Computed values

formula & symmetry & functional & calculated bandgap energy [eV] \\
\hline
YHf4Ru5 & P4/mmm & hybrid DFT (HSE06) & 0.0 \\